{"formula": "OH-terminated α-cristobalite SiO₂(101) with 4.9 single Si-OH groups per nm²", "case": "band of the rock of CH3 bonded to N (mixed with the antisymmetric N-C stretch of CH3 bonded to N; the 4th highest in wavenumber of 4 such; one mode per cell) at the reacting site after the step O-H* + SiMe2(NMe2)2 → O-SiMe2(NMe2)* + HNMe2, 1.6 nm² supercell", "xc": "DFT-PBEsol", "remark": "not checked against measurements; the product may have lower forms; rough, from few k-points", "in-plane IR intensity per cell (x + y) [km/mol]": 2.9}
{"formula": "a-Si₃N₄ with 4.3 NH₂ sites/nm² and 4.3 NH sites/nm²", "case": "band of the rock of NH2 bonded to Si (mixed with the wag of NH2 bonded to Hf and Si; the higher in wavenumber of 2 such; one mode per cell) at the reacting site after the step N-H* + HfCl4 → N-HfCl3* + HCl, 1.2 nm² supercell", "xc": "DFT-PBEsol", "remark": "not checked against measurements; one small patch, and a learned potential made the glass; the product may have lower forms; rough, from few k-points", "in-plane IR intensity per cell (x + y) [km/mol]": 55}
{"formula": "amorphous InGaZnO₄ with a surface OH density of 6.9 nm⁻²", "case": "band of the O-H stretch of hydrogen-bonded OH bonded to Ga and In (one mode per cell) at the reacting site after the step O-ZrCl3* + H2O → O-ZrCl2(OH)* + HCl (earlier: ZrCl4 binds at O-H and loses Cl as HCl), 1.2 nm² supercell", "xc": "rev-vdW-DF2", "remark": "not checked against measurements; one small patch, and a learned potential made the glass; other bonds also changed, which the equation doesn't show; the product may have lower forms", "IR band intensity per simulation cell (electric field along the surface normal) [km/mol]": 13}